First-principles data

Calculations on a Ga atom (neighbours O at 1.83, 1.84, 1.86 and 1.95 Å; nearest metal Zn at 2.77 Å; 4.62 Å from the defect) at an O vacancy holding one H (charge 0; as H on metal; the missing O was bonded to 1 Ga and 2 Zn; nearest metals Ga at 1.7 Å, Zn at 2.0 Å, Zn at 2.1 Å, Ga at 2.9 Å and Zn at 3.3 Å) in amorphous ternary oxide containing gallium and zinc in a mole ratio of 1 to 1 with HSE06 on r2SCAN geometries (remark: a learned potential made the glass; it may ionize in a larger cell; this form is never the stable one in HSE06) yield a l = 0 component of the spin population in the atom's PAW augmentation sphere of 0.004 electrons, a p-projected spin density integrated over the atomic PAW sphere of 0.002 electrons and a d-orbital spin population in the atom's PAW sphere of 0.000 electrons.
With r2SCAN on HSE06 geometries, we obtain for Zn on the B site in cubic boron nitride (charge +1, spin 1, about C3v symmetry, nucleus: N with 4 B at 1.56 to 1.57 Å, 2.39 Å from the atom with the most spin, mean of 6 alike) a ¹⁴N nuclear quadrupole coupling constant of 0.24 MHz and a N↑ − N↓ in the atom's Voronoi cell of 0.048 electrons.
Calculations on N_Si + H near the Si₃N₄/Si(001) interface (d_int = 4.3 Å (in Si, from interface #1)) with r2SCAN (remark: one site in one model; the passivant doesn't stay bonded at the defect; not checked against measurements) yield a binding energy referenced to interstitial hydrogen 8.5 Å inside the silicon (positive when bound, Fermi level at the silicon valence band edge) of 0.85 eV, a binding energy relative to interstitial H at a depth of 8.5 Å in the Si (positive if bound) with the Fermi level at Si midgap of 1.60 eV and an energy released on capture of an interstitial H atom from 8.5 Å inside the Si (E_C − E_F = 0 in Si) of 1.99 eV.
With HSE06+D3(BJ)//r2SCAN+rVV10, we obtain for the Fe_n cluster (n = 6) adsorbed on a 1T-phase HfS₂ monolayer (unreacted on the surface) (remark: the same calculation in r2SCAN+rVV10 missed its lab check; rests on an intact structure that is metastable against reacting with the surface; its magnetic state differs between methods; the flat form isn't level) a heaped or upright form energy, taken relative to the flat-lying form of -0.34 eV.
Calculations on the reaction O-H* + ZnEt2 → O-ZnEt* + C2H6 (first ligand exchange) on OH/H-terminated AlN(101̄0) (one OH per surface Al, one H per surface N) (simulation box cross-sectional area: 0.93 nm2) with r2SCAN+rVV10 (remark: not checked against measurements) yield an energy change on reactant adsorption (adsorbed minus separated) of -0.98 eV, a reaction energy from separated reactants to separated products of -1.48 eV, a reaction energy from isolated reactants to adsorbed products (before desorption) of -1.79 eV and a gaseous product desorption energy of 0.31 eV.
Calculations on Nb on the Al site in α-alumina [R3̄c] (charge 0, spin 1, about C3 symmetry, nucleus: Al with 6 O at 1.84 to 1.97 Å, 2.86 Å from the atom with the most spin, mean of 3 alike) with PBEsol on HSE06 geometries yield an aluminum-27 nuclear quadrupole coupling eQV_zz/h of -2.06 MHz and a N↑ − N↓ in the atom's Voronoi cell of 0.007 electrons.
Calculations on an O atom (bonded to 1 In, 1 Ga and 1 Zn; 3.95 Å from the defect) at an O vacancy holding one H (charge -1; as H on metal; the missing O was bonded to 1 Ga and 2 Zn; nearest metals Zn at 1.6 Å, Ga at 1.6 Å, Zn at 2.6 Å, Zn at 2.7 Å and Zn at 3.4 Å) in a-InGaZnO (In:Ga:Zn = 2:1:1) with r2SCAN (remark: such values missed their lab check; a learned potential made the glass; it may ionize in a larger cell; metals trap two of the electrons, and in HSE06 such forms are almost never as stable as charge +1) yield a ¹⁷O quadrupolar coupling constant C_Q of 5.11 MHz and an electric field gradient asymmetry parameter of 0.25.
Calculations on N₂H₄(a) → NH₂NH(a) + H(a) on the Rh(100) facet with rev-vdW-DF2 (remark: this method missed its lab check) yield a reaction barrier measured from the adsorbed reactant of 0.78 eV and an apparent activation energy relative to the gas-phase reactant of -0.90 eV.
Calculations on Ba on Hf's site next to Sn on Hf's site in monoclinic HfO2 [P21/c] (charge -1, spin 1/2, about C1 symmetry, nucleus: Hf with 7 O at 1.98 to 2.34 Å, 2.23 Å from the atom with the most spin) with HSE06 (remark: the isotropic part lacks core polarization) yield a smallest-magnitude principal value of the ¹⁷⁷Hf hyperfine tensor of -19.3 MHz, a ¹⁷⁷Hf principal hyperfine coupling constant (middle by magnitude) of -20.5 MHz and a largest-magnitude principal value of the ¹⁷⁷Hf hyperfine tensor of -21.8 MHz.
With LAK with a full core hole on r2SCAN geometries, we obtain for an O atom (of a hydroxyl; neighbours Zn at 2.10 Å (which has 5 O), In at 2.16 Å (6 O), In at 2.23 Å (5 O); H at 0.977 Å; 0.98 Å from the defect) at interstitial H (charge +1; as a hydroxyl; nearest metals Zn at 2.4 Å, Zn at 2.5 Å, Zn at 2.5 Å, In at 2.6 Å and In at 2.7 Å) in a-InGaZnO (In:Ga:Zn = 5:1:3) (convolved with a 1 eV broadening function, energies calibrated on the observed peak of ZnO) (remark: such values missed their lab check; a learned potential made the glass; the structure isn't a minimum in HSE06; includes a lasting rearrangement of the glass) an oxygen K-edge XAS onset (0.25 Mb cross-section threshold) of 533.57 eV, a center of gravity of the O K-edge absorption from 528 to 548 eV of 539.49 eV, an O K-edge XAS peak position (1st of 3 peaks) of 535.6 eV, an O K-edge NEXAFS peak energy (2nd peak out of 3) of 538.7 eV and an O K-edge absorption peak energy (3rd of 3 peaks) of 542.8 eV.
With r2SCAN with semicore states, we obtain for an O atom (bonded to 2 In and 1 Zn at 1.93 to 2.14 Å) in amorphous ternary oxide containing indium and zinc in a mole ratio of 2 to 1 (quenched structure 4, no defects) (remark: such values missed their lab check; a learned potential made the glass) a ¹⁷O quadrupolar coupling constant C_Q of 5.73 MHz.
Calculations on Gd,Si-codoped polar orthorhombic (Pca2_1) Hf₀.₅Zr₀.₅O₂ with Gd on 12.5% and Si on 6.25% of the cation sites and compensating vacancies on 3.12% of the O sites (unstressed, disorder represented by a single Hf₁₃Zr₁₃Gd₄Si₂O₆₂ quasirandom cell) with PBEsol (remark: not checked against measurements; a more distorted form of the stress-free polar phase is lower) yield a ⟨ε_∞⟩ of 5.06.
Calculations on [WO₄]²⁻(aq) + C₇H₆O₃(aq) ⇌ [WO₂(C₇H₄O₃)(OH)₂]²⁻(aq) (ligand, in any protonation state: salicylate) with ωB97M-V/SMD//B3LYP-D4 with no outer waters (remark: not checked against measurements, and ωB97M-V/SMD's mean absolute error on binding constants is 9.3 log units) yield a logarithm of the equilibrium constant (log_10 K) at 25 °C of 4.3 and a standard Gibbs free energy of reaction at 25 °C of -24.8 kJ/mol.
With r2SCAN+rVV10, we obtain for the band of the bend of OH bonded to Si (the highest in wavenumber of 3 such; one mode per cell) at the reacting site before the step O-H* + SiH3(NiPr2) → O-SiH3* + HNiPr2 on amorphous SiO₂ surface carrying 4.1 × 10¹⁴ OH/cm² (computational cell 1.5 nm² in area) (remark: not checked against measurements; one small patch, and a learned potential made the glass) an IR intensity per cell from the dynamic dipole normal to the surface of 12 km/mol.
Calculations on Al on the Si site in orthorhombic RhSi (rhodium silicide) [Pnma] with optB86b-vdW on r2SCAN geometries (remark: not checked against measurements) yield a dissolution energy of Al with elemental bulk Al and Si as reference states of 0.13 eV.
Calculations on wurtzite ZnO with 16.7% Li and 16.7% Al on the cation sublattice (fully relaxed, one Zn₃₂Li₈Al₈O₄₈ SQS, lowest unconstrained polarization switching pathway found for 48 f.u.) with r2SCAN+rVV10 yield a cell volume per cation at the saddle point of 22.63 Å3, a c/a (TS) of 1.588 and a calculated E_g (at the transition state) of 1.45 eV.